First-principles data

α-quartz SiO2 (P3221), F on O's site next to a vacancy of O, net spin 0 μB at charge +3 and 1 μB at charge +2, in a metastable form at charge +2 by DD-r2SCAN (remark: one charge is never the lowest (negative U); the pair isn't bound at some charges; an unsure charge correction; such values missed their lab check) => vertical excitation energy from the defect level to the CBM, initial charge state +2 8.18 eV, classical (Franck-Condon) emission energy for radiative hole capture at charge +2 2.40 eV
α-Al₂O₃ (R3̄c), lanthanum–vacancy complex (La_Al–Va_O), overall spin moment 0 μB when the defect charge is 0, 1 μB when it is -1 by DFT (r2SCAN) (remark: such energies were too low in their lab check) => vertical excitation energy from the defect level to the CBM, initial charge state -1 2.28 eV, classical (Franck-Condon) emission energy for radiative hole capture at charge -1 4.87 eV
cubic Y₂O₃ (Ia3̄), antimony atom occupying an yttrium lattice site (Sb_Y), Y site surrounded by 6 O atoms averaging 2.28 Å away, m_tot(q = -2) = 0 μB, m_tot(q = -3) = 1 μB by hybrid DFT (HSE06) (remark: it has rearranged away from the named sites; one charge is never the lowest (negative U); such energies were too low in their lab check) => vertical excitation energy from the defect level to the CBM, initial charge state -3 2.17 eV
anatase TiO₂, nickel atom occupying a titanium lattice site (Ni_Ti), overall spin moment 1 μB when the defect charge is -1, 2 μB when it is -2 by DD-r2SCAN (remark: the host also self-traps holes; such values missed their lab check) => vertical optical transition energy for hole ionization at q = -1 2.84 eV
zinc-blende GaAs (F-43m), interstitial C, net spin 2 μB at charge 0 and 1 μB at charge -1 by DD-r2SCAN (remark: the spin is unsure; such values missed their lab check) => vertical excitation energy from the defect level to the CBM, initial charge state -1 0.66 eV, classical (Franck-Condon) emission energy for radiative hole capture at charge -1 0.68 eV